r2SCAN+rVV10 gives C2H2(ads) on bare monoclinic-phase HfO2(-111) (intact molecule, surface coverage 0.76 nm^-2) a surface distortion energy of 1.64 eV, an E_def(adsorbate) of 2.76 eV, an interaction energy of the deformed adsorbate and surface of -5.62 eV, a nonlocal correlation contribution to the adsorption energy (dispersion) of -0.23 eV, a ZPE change on adsorption of 0.14 eV and a harmonic wavenumber of the highest-frequency adsorbate mode of 3094 cm^-1. r2SCAN+rVV10 predicts that WCl5 adsorbed on GaN(0001), with OH on three in four of the top Ga atoms and H2O on the rest (coverage 0.95 per nm², intact) (remark: the slab has an unscreened polarization field; the surface is metastable, as it has a lower form; at best metastable, as a reacted form is lower in r2SCAN+rVV10; a bond of the surface opens) has a surface distortion energy of 3.21 eV, an E_def(adsorbate) of 1.95 eV, an interaction energy of the deformed adsorbate and surface of -7.27 eV, a nonlocal correlation contribution to the adsorption energy (dispersion) of -0.56 eV, a ZPE change on adsorption of 0.04 eV and a harmonic wavenumber of the highest-frequency adsorbate mode of 372 cm^-1.